Calculated properties

r²SCAN run on Rh10GeAs4 (C2/m), Co_Rh defect (site 4 of 5), 1 of 30 replaced finished: lattice constant a = 6.961 Å, unit cell dimension b = 4.018 Å, c-axis lattice parameter = 16.57 Å, avg. dopant–NN distance (4 neighbors) = 2.411 Å, change in average atomic volume = -0.488 %
r²SCAN+rVV10 run on WMo3S4Se4 (Pmm2), Te substituting for Se (next to 3 Mo), 1 in 8 finished: lattice constant a = 3.249 Å, unit cell dimension b = 12.97 Å, c-axis lattice parameter = 5.621 Å, avg. dopant–NN distance (3 neighbors) = 2.696 Å, change in average atomic volume = 1.846 %
r²SCAN run on TaTe4 (C2/c), Sc_Ta defect, 1 of 6 replaced finished: lattice constant a = 9.364 Å, unit cell dimension b = 9.378 Å, c-axis lattice parameter = 7.003 Å, avg. dopant–NN distance (8 neighbors) = 2.968 Å, change in average atomic volume = 1.285 %
r²SCAN+D3(BJ) run on SiS2 (P21/c), Pd_Si defect, 1 of 12 replaced (remark: doubtful: the cells may differ in a second way, such as a distortion that only some of them made, so their differences needn't come from the stated change) finished: lattice constant a = 6.260 Å, unit cell dimension b = 7.699 Å, c-axis lattice parameter = 5.817 Å, avg. dopant–NN distance (4 neighbors) = 2.325 Å, change in average atomic volume = 0.116 %